{"formula": "NaV2O4", "sg": "Fd-3m", "xc": "LDA", "net spin moment [μB/atom]": 0.3}
{"formula": "V3S4", "sg": "C2/m", "case": "spins alternating (010) planes", "xc": "PBE", "net spin moment [μB/atom]": 0.0}